DFT results

r2SCAN gives Ba3Zn2O5 (C2) a calculated density of 5.85 g/cm^3, an energy above the convex hull of competing phases of 20 meV atom⁻¹ and a crystal binding energy relative to isolated atoms of 4.68 eV atom⁻¹.
r²SCAN+U predicts that MnSbO4 (I41md) has a calculated density of 6.08 g/cm^3 and a DOS at the Fermi level of 0.024 per eV per atom.
r²SCAN+U gives CuMn3F8 (P1) a calculated density of 4.54 g/cm^3 and an energy above the convex hull of competing phases of 20 meV atom⁻¹.
r2SCAN gives ZrTi2Si (P42/n) a calculated density of 5.05 g/cm^3, an energy above the convex hull of competing phases of 93 meV atom⁻¹, a crystal binding energy relative to isolated atoms of 5.47 eV atom⁻¹ and a DOS at the Fermi level of 0.87 per eV per atom.
r2SCAN predicts that YCo5 (Imma) has a calculated density of 7.70 g/cm^3, an energy above the convex hull of competing phases of 12 meV atom⁻¹, a crystal binding energy relative to isolated atoms of 4.71 eV atom⁻¹ and a DOS at the Fermi level of 0.73 per eV per atom. Experiment gives YCo5 (hexagonal, P6/mmm) a density of 7.59 g/cm³.
r²SCAN+rVV10 predicts that Ni2GeS4 (Fd-3m) has a calculated density of 4.47 g/cm^3, a crystal binding energy relative to isolated atoms of 4.20 eV atom⁻¹ and a DOS at the Fermi level of 0.01 per eV per atom.
r2SCAN gives FeGa2N3 (Cmc21) a calculated density of 5.74 g/cm^3, an energy above the convex hull of competing phases of 71 meV atom⁻¹ and a crystal binding energy relative to isolated atoms of 4.53 eV atom⁻¹.
r2SCAN gives SrRu2Te5 (C2/c) a calculated density of 7.00 g/cm^3, an energy above the convex hull of competing phases of 126 meV atom⁻¹ and a crystal binding energy relative to isolated atoms of 3.90 eV atom⁻¹.
r²SCAN+rVV10 gives BaPbGe (P2/m) a calculated density of 7.09 g/cm^3, an energy above the convex hull of competing phases of 53 meV atom⁻¹, a crystal binding energy relative to isolated atoms of 3.72 eV atom⁻¹ and a DOS at the Fermi level of 0.03 per eV per atom.
r²SCAN+rVV10 gives MgW2CoP4 (P-3m1) a calculated density of 8.20 g/cm^3, an energy above the convex hull of competing phases of 22 meV atom⁻¹, a crystal binding energy relative to isolated atoms of 5.26 eV atom⁻¹ and a DOS at the Fermi level of 0.41 per eV per atom.
r2SCAN predicts that V3CrFe2 (P-3m1) has a calculated density of 6.82 g/cm^3, an energy above the convex hull of competing phases of 18 meV atom⁻¹, a crystal binding energy relative to isolated atoms of 4.54 eV atom⁻¹ and a DOS at the Fermi level of 0.66 per eV per atom.
r²SCAN+rVV10 gives Bi2CrSbS6 (P21/m) a calculated density of 5.56 g/cm^3, an energy above the convex hull of competing phases of 30 meV atom⁻¹ and a crystal binding energy relative to isolated atoms of 3.56 eV atom⁻¹.
r2SCAN predicts that Hf3TiN (C2/m) has a calculated density of 11.26 g/cm^3, an energy above the convex hull of competing phases of 90 meV atom⁻¹, a crystal binding energy relative to isolated atoms of 6.49 eV atom⁻¹ and a DOS at the Fermi level of 0.96 per eV per atom.
r²SCAN+rVV10 gives Ge5Se4S (C2/m) a calculated density of 5.05 g/cm^3, an energy above the convex hull of competing phases of 8 meV atom⁻¹ and a crystal binding energy relative to isolated atoms of 3.66 eV atom⁻¹.
r2SCAN predicts that Ti3MoN5 (P21) has a calculated density of 5.59 g/cm^3, a crystal binding energy relative to isolated atoms of 6.32 eV atom⁻¹ and a DOS at the Fermi level of 0.20 per eV per atom.
r2SCAN predicts that MgAlGeN3 (P61) has a calculated density of 4.09 g/cm^3 and a crystal binding energy relative to isolated atoms of 4.93 eV atom⁻¹.